AMSET without the carriers' screening of phonons (r2SCAN's bands fitted to HSE06's, with spin-orbit coupling) run on tetragonal Cu3Ga3Ge4Hg2Te16 (P-4) finished: POP share of the total electron scattering rate at 600 K (pure crystal) = 96 %, thermoelectric power factor (PF) anisotropy ratio, best/worst axis, with electron doping optimised for the best axis (AMSET, T = 600 K) = 17.4, (S²σ)_max along the best-performing axis (n-type, T = 600 K, AMSET) = 18.2 μW/(cm K²), AMSET n-type conductivity at 600 K for n = 10¹⁹ cm⁻³ = 36 S/cm, electron drift mobility μ computed using AMSET at a carrier density of 10¹⁹ cm⁻³ and 600 K = 22 cm²/Vs
AMSET without the carriers' screening of phonons (r2SCAN's bands fitted to HSE06's, with spin-orbit coupling) run on orthorhombic BiGa2KNaSb7 (Pmn21), temperature: 600, bands: hse06, carriers: electrons, doping: 19 finished: POP share of the total electron scattering rate at 600 K (pure crystal) = 81 %, polar optical phonon scattering rate of electrons in the pure crystal at 600 K = 39.6 per ps, AMSET n-type conductivity at 600 K for n = 10¹⁹ cm⁻³ = 184 S/cm, n-type Seebeck coefficient S (10¹⁹ cm⁻³, 600 K, AMSET) = -295 μV K⁻¹